{"compound": "monoclinic ZrZnBa2S5", "space_group": "Cm", "method": "r²SCAN", "theoretical minimum direct energy gap [eV]": 1.78}
{"compound": "ZrMn2Ga2", "space_group": "I4/mmm", "method": "r²SCAN", "density ρ [g/cm³]": 6.67, "decomposition energy ΔEd (compound minus competing phases) [meV/atom]": 82, "atomization energy per atom [eV per atom]": 3.90, "total DOS at the Fermi energy [per eV per atom]": 0.43}